DFT results

initially bare 4H-SiC(11-20), after adsorbing 14.9 S per nm², removal of one surface atom as Si(g), 1.07 nm² cell by r2SCAN+rVV10 (remark: not checked against measurements; a rebuilt layer, which a real surface needn't reach; an upper bound) -> removal energy at the easiest site found, with any ligands taken from the surface 5.97 eV
N-covered Ir(100) at a coverage of 6.8 N atoms/nm², starting from the clean surface, removal of one surface atom as Ir(g), in-plane supercell area: 1.18 nm2 by r2SCAN+rVV10 (remark: not checked against measurements; an upper bound) -> removal energy at the easiest site found, with any ligands taken from the surface 8.19 eV
diamond(100)-(2×1), with one H on each dimer atom, after replacing 1.0 H per nm² by F, removal of one surface atom as CF(g), in-plane supercell area: 1.01 nm2 by HSE06//r2SCAN+rVV10 (remark: not checked against measurements; an upper bound) -> removal energy at the easiest site found, with any ligands taken from the surface 9.43 eV
partially Br-substituted Ge(110):H (one H per top Ge atom, 2.2 H nm⁻² exchanged for Br), removal of one surface atom as GeBr(g), in-plane supercell area: 1.36 nm2 by rev-vdW-DF2//r2SCAN+rVV10 (remark: not checked against measurements; an upper bound) -> removal energy at the easiest site found, with any ligands taken from the surface 3.85 eV